Computed values

Crystal & Space group & System & Theory & Remark & Highest phonon wavenumber at q = 0 (without LO–TO splitting) [cm-1] \\
\hline
Cu3AuS2 & R32 & - & SG4 & without LO-TO splitting & 397 \\
C$_{10}$H$_{16}$N$_{4}$O$_{4}$ & P2$_{1}$/c & P = 3 GPa & optPBE-vdW & without LO-TO splitting & 3146 \\
Sr$_{2}$Pd$_{2}$Ag & Immm & - & PET-OMAD-S (machine-learned potential) & without LO-TO splitting & 170 \\
NpAs & Fm-3m & - & HSE06 & without LO-TO splitting & 189 \\